Calculated properties

Crystal; Space group; System; Method; Remark; Result
lithium hexafluorostannate; P-31m; on the lattice of Li2PbF6; HSE; -; calculated band gap 7.72 eV
Sn3CdSe4; P4/mmm; -; GGA-PBEsol; -; lowest optical phonon at the zone centre (negative if imaginary) 21.62 cm⁻¹
TaAu; P4/mmm; 3 + 3 superlattice; MACE-MPA-0 (machine-learned potential); -; volume 18.0 Å³ per atom
La2CoSn; R3m; -; GGA-PBEsol; -; "elastic constant C33 56.74 GPa; elastic constant C44 43.93 GPa; Poisson's ratio (Hill average) 0.283; longitudinal speed of sound in a polycrystal 3.389 km/s; transverse speed of sound in a polycrystal 1.863 km/s; elastic Debye temperature 214.7 K"
Ge5S2Se2Te; R3m; -; GGA-PBEsol; -; mean electron mass 0.13 electron masses
HgCs2FBr3; Immm; -; GGA-PBEsol; -; mean electron mass 0.51 electron masses
NaBO2; Cc; -; MACE-MPA-0 (machine-learned potential); without LO-TO splitting; top optical phonon 1397 cm⁻¹
WTi3C2As2; P3m1; -; r²SCAN; -; "density 7.888 g/cm³; mean distance to the nearest neighbour 2.274 Å; lattice constant a 3.220 Å; lattice constant c 11.76 Å; mean distance from the W site to its 3 nearest neighbours 2.167 Å"
PbBiZr2La2; Imma; -; rev-vdW-DF2; doubtful: it includes the strain energy of another functional's geometry; energy of mixing from LaZrBi and LaZrPb in the P4/nmm structure -3.535 meV/atom
LaScS2; R3m; on the lattice of LaYS2; r²SCAN; -; resistivity times mean free path, ρλ (along c) 64.64 10⁻¹⁶ Ω m²
wolframite-type scandium tantalate; -; -; GGA-PBEsol; -; energy of formation -3.26 eV per atom
TlCaSeBr; R3m; -; DFT-LDA; -; "hole mass (harmonic mean over directions) 0.431 m_e; shear modulus (Hill average) 13.32 GPa; Young's modulus (Hill average) 34.56 GPa; elastic constant C11 49.09 GPa; elastic constant C12 20.09 GPa"
NaKCsP; P-3m1; -; GGA-PBEsol; doubtful: it relaxed to a cell whose proportions differ from the given one's by over 8%; bulk modulus 10 GPa
Sn3Se2Te4; P-3m1; on the lattice of Zr3Se2Te4; rev-vdW-DF2; -; density of states within about 0.2 eV of the Fermi level 0.528 states/eV per atom
Mg4Hg2S3Se3; P3m1; -; r²SCAN; -; volume 25.5 Å³ per atom
Na5LiO6; R32; -; HSE; -; hole mass (harmonic mean over directions) 2.873 m_e